First-principles data

## HfO2 (Pca21), Zr on Hf's site next to a vacancy of O, charge -1, spin 1/2, on the O site with 4 Hf at a mean 2.18 Å, about C1 symmetry
HSE results
remark: the electron may be partly the host's own
N↑ − N↓ summed over all Hf atoms: 0.34 electrons
N↑ − N↓ summed over all O atoms: 0.28 electrons
N↑ − N↓ summed over all Zr atoms: 0.38 electrons

## ordered Hf0.5Zr0.5O2 (Pc, No. 7), Sr-vacancy pair (Sr_{Hf}–V_{O}), polar orthorhombic phase, Hf and Zr in alternate (001) planes, charge -1, spin 1/2, on the O site with 2 Hf and 1 Zr at a mean 2.11 Å, about C1 symmetry
HSE results
N↑ − N↓ summed over all Hf atoms: 0.17 electrons
N↑ − N↓ summed over all O atoms: 0.31 electrons
N↑ − N↓ summed over all Sr atoms: 0.16 electrons
N↑ − N↓ summed over all Zr atoms: 0.36 electrons